Calculated properties

According to HSE06 hybrid DFT, a missing F atom in BaTaF7 (#205) (site 24d at 0.1 0.13 0.77) has a transition level above valence band (+1/0) of 6.64 eV and a transition level below conduction band (+1/0) of 1.42 eV.
At the r2SCAN meta-GGA level, Ca3AsN (Pnma) shows a theoretical least direct gap of 1.26 eV.
At the r2SCAN+rVV10 with HSE06 band edges level, Sb on Ge's site in Cs2GeCl6 (Fm-3m) shows an emission width at 300 K (hole capture at charge 0) of 0.49 eV.
According to r2SCAN meta-GGA, a dilute solid solution of ruthenium in 3R-CaSi2 (#166) (remark: it replaces Si; with a chemical potential of -0.07 eV for the replaced atom) has a heat of solution from its element of 1.25 eV.
According to r2SCAN with HSE06 band edges, Pm incorporated on the Na sublattice in KNa2BO3 (#59) (remark: further charges may be stable; 4f levels left out) has a transition level above valence band (+2/+1) of 3.48 eV, a transition level below conduction band (+2/+1) of 1.20 eV, a transition level above valence band (+1/0) of 4.39 eV and a transition level below conduction band (+1/0) of 0.29 eV.
At the HSE06 hybrid DFT level, Co incorporated on the Mg sublattice in MgZnSe2 (#31) shows a transition level above valence band (0/-1) of 2.88 eV and a transition level below conduction band (0/-1) of 0.10 eV.
At the r2SCAN meta-GGA level, a hole trapped by its own lattice distortion in beta-GaAlO3 shows a trapping energy of 0.63 eV, a level above valence band of 1.93 eV and a distortion energy of 1.30 eV.
At the HSE06 hybrid DFT level, a (001) slab of Cu2O (#141) (top layer Cu, then O, from the bulk band edges) shows an electron affinity of 4.28 eV. As measured, Cu2O (cuprite, Pn-3m) has an electron affinity of 3.1 eV (300 K, approximate value).
According to r2SCAN meta-GGA, a (001) slab of Ba4Hf3O10 (#139) (top layer O, then Ba) has a surface energy of 0.57 J/m2.
At the r2SCAN meta-GGA level, a (10-10) slab of Sc2InSe (#194) (top layer In (out of Sc2In), then 2 Sc (out of Sc2In) and 2 Se) shows a work function of 3.29 eV.
According to HSE06 hybrid DFT, a (110) slab of AgCrHfS4 (#74) (top layer a half-occupied layer of Ag, then S, from the bulk band edges) has an ionization potential of 5.98 eV.
According to r2SCAN with HSE06 band edges, N on O's site in AgAlO2 (P63/mmc) has a unpaired electrons (charge 0) of 1 and a unpaired electrons (charge -1) of 0.00.